Computed values

crystal; space group; system; method; calculated E_g^dir [eV]
C6HfSi5; No. 146; +3% biaxial strain in the (0001) plane, other dimensions held; DSH; 3.229